DFT results

hexagonal Ba2GaTaO6 (space group P6_3mc, No. 186) by r2SCAN meta-GGA => B_0 155 GPa
Ca15Eu(O2)16 (space group I4/mmm) by PBE0 => ρ 3.56 g/cc, signed distance to the hull of all other phases (positive above) 149 meV/atom
orthorhombic TbErBr3 (space group Pbam, No. 55) by HSE06 hybrid DFT (remark: 4f levels left out) => computed energy gap 1.29 eV
BeF2 (space group C2/m) by r2SCAN+rVV10 => shear modulus 12 GPa, elastic modulus (E) 26 GPa
orthorhombic Ti4Nb4C4N4H (space group Imm2, No. 44), NSP calculation by r2SCAN meta-GGA => formation energy from the elements -1.02 eV per atom
Co3Ni2Cu (space group P4/mmm) by r2SCAN meta-GGA => B_0 207 GPa
rhombohedral LiMgHf2B5 (space group R-3m, No. 166) by r2SCAN meta-GGA => atomic volume 11.7 Å3/atom
tetragonal W2ReGa (space group P4/nmm, No. 129) by r2SCAN meta-GGA => formation energy from the elements -0.06 eV per atom
hexagonal LaCo2Al3 (space group P6/mmm, No. 191), (20-21) surface plane by r2SCAN meta-GGA => E_vac − E_F 3.67 eV
monoclinic Sn6Nb5S16 (space group Cm, No. 8) by a learned potential, on slabs that it relaxed and DFT didn't => mean surface energy γ of the equilibrium morphology (slabs relaxed by ML force field, not by DFT) 0.55 J/m^2, area fraction of the dominant facet family in the Wulff shape (MLIP-relaxed slabs, no DFT relaxation) 45 %, flatness of the equilibrium crystal shape from slabs relaxed with a machine-learning potential rather than DFT 2.32, elongation of the Wulff polyhedron based on surface slabs relaxed by a machine-learned force field instead of DFT 1.1, Wulff particle sphericity Ψ (surface slabs relaxed by a machine-learning force field, not DFT) 0.82
rhombohedral Al3RuO6 (space group R3, No. 146) by r2SCAN meta-GGA (remark: the magnetic order is undecided) => net magnetic moment μ 0.10 Bohr magnetons per atom
rhombohedral Pr3Si2 (space group R-3, No. 148), (0001) surface plane by DFT (PBEsol) => surface energy γ 0.97 J/m^2